MgAg$_6$Al (P$\bar{6}$m2), neutral Ag vacancy (site 1 of 2), 24-atom simulation cell by DFT-PBEsol (remark: doubtful) -> near-Fermi-level density of states (DOS, window half-width ≈ 0.4 eV) 0.321 states/eV per atom